Calculated properties

formula, space group, system, experimental value, functional, remark, result
SrBiO3, P21/c, "temperature: 300, bands: hse06, carriers: holes, doping: 19", -, phonons at Γ and the response to a field (r2SCAN), -, AMSET input static dielectric constant ε_0 30.6; ħω_po 44 meV
Ba3ZnO4, R-3c, (0001) surface, -, r2SCAN+rVV10, -, surface energy per unit area 0.69 J m-2
hexagonal GaYO₃, P6₃cm, -, -, r2SCAN, -, "aa component of the lattice thermal conductivity tensor at room temperature (BTE with r2SCAN force constants) 9.58 W/m-K; phonon thermal conductivity along b at room temperature from r²SCAN Boltzmann transport calculations 9.58 W/m-K; lattice thermal conductivity along the c axis at room temperature (BTE, r2SCAN) 14.89 W/m-K; phonon mean free path at which the normalized cumulative κ_L reaches 0.5 (BTE with r2SCAN, T = 300 K) 101.9 nm; isotopically pure average lattice thermal conductivity at room temperature (r2SCAN, BTE) 11.37 W/m-K; Γ_4ph/Γ_total of heat-carrying phonons at room temperature (r2SCAN, BTE) 3.7 %"
Bi₁₂GeO₂₀, I23, (301) facet, -, r2SCAN, -, surface energy per unit area 0.56 J m-2
Ca4Sb2O9, P-3c1, -, -, HSE06, -, computed minimum vertical gap between the valence and conduction bands 4.94 eV
CdAg₂SiSeS₃, Pmn2₁, -, -, r2SCAN+rVV10, -, bulk modulus B_0 63 GPa
ZrGeO4, I41/a, temperature: 600, -, HSE06, -, "largest eigenvalue of the κ_l tensor at 600 K (HSE06 + BTE) 7.52 W/m-K; average isotopically pure lattice thermal conductivity at 600 K (BTE, HSE06) 6.71 W/m-K; fraction of the scattering of heat-carrying phonons arising from four-phonon (4ph) processes in an HSE06 Boltzmann transport calculation at 600 K 4.3 %; thermal-conductivity-weighted median phonon mean free path at 600 K from HSE06 BTE calculations 13.5 nm; κ_L along a at 600 K (HSE06, BTE) 7.52 W/m-K; κ_L along b at 600 K (BTE, HSE06) 7.52 W/m-K"
AlNaTe₂, I4/mcm, -, -, HSE06, -, volume 29.2 Å^3/atom
La4Ir3Ge, Pmm2, -, -, "the Boltzmann equation for a metal (r2SCAN, scaled by Ziman's formula, with PBEsol's spin-orbit correction)", -, phonon contribution to the resistivity at 77 K from Ziman's formula with the r2SCAN functional and any spin-orbit coupling (SOC) correction 15.95 uOhm cm
ZnScY, Pnma, -, -, r2SCAN+rVV10, -, width of the hyperbolic energy window 0.00 eV; C* (CIE L*C*h) 1; lightness L* 76; CIELAB a* 1; CIELAB b* 0.0; solar absorptivity of a planar surface 45 %
Zn₂GeO₄ (zinc germanate), Pnma, -, Zn2GeO4 (R-3): band gap 4.9 eV (300 K), HSE06, -, computed energy gap 4.01 eV
Sn₂Be₂SbP₃, C2, -, -, r2SCANh, -, computed energy gap 1.05 eV
TaZr₂C₂, C2/c, -, -, "Eliashberg theory (on r2SCAN's linear response, with PBEsol's spin-orbit correction)", -, "γ (r2SCAN, with SOC correction if any) 5.07 mJ/(mol K²); anisotropic Migdal–Eliashberg critical temperature T_c (r²SCAN, SOC-corrected where applicable) 0.2 K; λ_ep 0.34; isotropic Eliashberg T_c (r2SCAN, SOC-corrected where applicable) 0.1 K; clean-limit London penetration depth (r2SCAN, with any spin-orbit correction) 64 nm; intrinsic coherence length ξ_0 (r²SCAN, SOC-corrected where applicable) 4336 nm"
Ti₈Pb₈O₂₃, Pm, -, -, r2SCAN, -, bulk modulus B_0 64 GPa
La4CoNi, P21/m, -, -, r2SCAN, -, mass density 6.39 g/cm3; formation energy with respect to competing phases 59 meV per atom; cohesive energy 4.26 eV per atom; total density of states (TDOS) at E_F 0.83 per eV per atom
M'-LuTaO4, P2/c, -, -, G0W0 from r2SCAN, -, "electron Fermi-surface complexity factor from one-shot GW 2.1; smallest principal electron effective mass (G₀W₀) 1.40 m_0; m_e* (G0W0, heaviest direction) 3.39 m_0; assured electron complexity factor (G0W0) 2.1; assured electron DOS mass m_de from one-shot GW 3.74 m_0"
MgMnO4, Cmcm, -, -, r2SCAN, -, E_form -1.90 eV per atom
Mg₂CaSb₂, P-3m1, -, -, "PBEsol, with HSE06's band energies", -, "percentage of hole resistivity due to acoustic phonon scattering (rounded to the nearest 5%) 0.00 %; hole transport relaxation time τ_h 38 fs; c-axis hole mobility (tetragonal, trigonal or hexagonal crystal) 340 cm² V⁻¹ s⁻¹; hole mobility μ_h along the most favorable axis, calculated with full matrix elements 340 cm² V⁻¹ s⁻¹; magnitude of the Seebeck coefficient at a hole concentration of 10¹⁸ cm⁻³ in that model 330 μV K⁻¹; hole DOS effective mass from the HSE06 band structure 0.32 m_0"
KCuZrS3, Cmcm, -, -, r2SCAN, -, "largest eigenvalue of κ_lat (r2SCAN, phonon BTE, T = 300 K) 4.01 W/m-K"
orthorhombic magnesium silicon nitride, -, gap: HSE06, -, "r2SCAN with the gap of HSE06, with independent particles", -, highest principal refractive index n_max (λ → ∞) 1.98; single-oscillator energy E_0 10.3 eV
Nd3CuSi3, Imm2, -, -, PBEsol, -, volume 21.8 Å^3/atom
ordered GeSe₀.₂₅S₀.₇₅, P-1, -, -, perturbation theory (r2SCAN), -, ion-clamped dielectric constant passed to AMSET 11.2
ZnWO4, P2/c, -, -, phonons at Γ and the response to a field (r2SCAN), -, AMSET input static dielectric constant ε_0 17.8; ħω_po 62 meV
Ga₂Au₃Ca₂, Cmcm, (111) facet, -, PBEsol, -, surface energy per unit area 0.93 J m-2
alpha-W₂La₂O₉, -, -, -, fully quasi-harmonic phonons in HSE06 (with r2SCAN's k-mesh correction), -, directionally averaged coefficient of linear thermal expansion at room temperature from HSE06 within the full quasiharmonic approximation 6.7 10⁻⁶/K
TiSm₃Sb₅, P6₃/mcm, (21-30) facet, -, PBEsol, -, workfunction 3.64 eV
Ta₂AlO₆, Cmmm, -, -, r2SCAN0, -, computed minimum vertical gap between the valence and conduction bands 2.36 eV; mass density 8.47 g/cm3; formation energy with respect to competing phases 38 meV per atom
CuCo4InTe8, F-43m, -, -, r2SCAN, without spin-orbit coupling, computed energy gap 0.00 eV
Ga₂AgAsSe₂, I-4m2, -, -, "strained cells' levels (r2SCAN, without spin-orbit coupling)", -, deformation potential constant E_1 for electrons 5.8 eV
Ga₄Sb₂S₉, P-3c1, -, -, "strained cells' levels (r2SCAN, without spin-orbit coupling)", -, deformation potential constant E_1 for electrons 1.5 eV
CuPd₅Ba₁₂, C2/m, -, -, r2SCAN+rVV10, -, volume 45.3 Å^3/atom
Ga₇Sr₂Ge, P-4m2, -, -, r2SCAN, -, mass density 5.74 g/cm3; formation energy with respect to competing phases 25 meV per atom; cohesive energy 3.17 eV per atom; total density of states (TDOS) at E_F 0.21 per eV per atom